Computed values

Formula  Space group  System  Theory  Remark  Result
pristine Co(0001)  -  ordered monolayer of the thiol C18H38S (R-SH → RS* + ½ H2, R = octadecyl), coverage 5.44 molecules nm⁻², 2 per surface cell  rev-vdW-DF2  not checked against measurements  monolayer formation energy per molecule from the uncoated substrate and the vapor (negative values favorable) -3.15 eV; energy change per unit area on reaction of the gas with the uncoated surface (negative if energy is released) -17.1 eV/nm²; bare-surface work function Φ<sub>0</sub> 5.23 eV
BN  F-43m  vanadium (V, which isn't a vacancy) on B's site, net spin 2 μB at charge 0 and 3 μB at charge -1  DD-r2SCAN  such values missed their lab check  full width at half maximum of the emission band at 0 K for hole capture at charge -1 0.54 eV
Ir(CH<sub>2</sub>CHCH<sub>2</sub>)<sub>3</sub> on the (211) surface of iridium precovered with 5.5 hydrogen atoms per nm²  -  slab cell with a surface area of 1.82 nm²  RPBE//rev-vdW-DF2  the same calculation in rev-vdW-DF2 missed its lab check on clean surfaces  adsorption energy, with more negative values meaning stronger binding -0.66 eV; adsorption energy relative to that on the clean surface (positive = destabilized) 2.19 eV
AlSb  F-43m  struck Sb lattice atom, 144-atom simulation box at 0 K, individual trajectory at recoil energy 24.8 eV, 4 bonded Al neighbours, impulse along [-0.08 -1 -0.75] at 33° to the direction towards one of them, Sb atom 4.3 Å forward along the recoil axis and 0.7 Å off it  RPBE on r2SCAN geometries  not checked against measurements  trajectory's peak potential energy above that of the defect-free crystal 16.92 eV
single Zr atom on free-standing ML 1H-MoSe<sub>2</sub> with a pair of nearest-neighbour vacant Se columns  -  -  RPBE on r2SCAN+rVV10 geometries  the same calculation in r2SCAN+rVV10 missed its lab check; at its deepest site the atom has taken the place of one Mo, which it pushed off  adsorption energy at the most stable site, relative to the isolated atom (positive = bound) 5.99 eV; most favourable site energy, adatom on the perfect sheet taken as zero -4.10 eV
diamond-cubic Ge  -  N<sub>Ge</sub>–Al<sub>Ge</sub> pair, overall spin moment 1 μB when the defect charge is -1, 0 μB when it is -2  DFT (r2SCAN)  one charge is never the lowest (negative U)  offset ΔQ of the potential energy curve minima for charge states -1 and -2 3.38 amu^½ Å; ΔR<sub>max</sub> between charge states -1 and -2 0.39 Å
AlCpCl adsorbed on Al/Cu-terminated θ-CuAl2(101)  -  -  rev-vdW-DF2  this method missed its lab check  ΔE<sub>f</sub> [Al(s), CH<sub>4</sub>(g), HCl(g), H<sub>2</sub>(g) reference] 3.58 eV
oxygen-deficient ferroelectric o-phase ZrO<sub>2</sub> (Pca2_1), uncompensated, O-site vacancy fraction 1.56%  -  film normal (111), 0% biaxial strain, Zr<sub>32</sub>O<sub>63</sub> supercell, collective polarization reversal through Pbcm (No. 57), oxygen crossing the cation planes  r2SCAN+rVV10  -  mean anion displacement between the two polarization states, relative to the cations 0.693 Å; path-averaged effective charge of an anion -2.02 e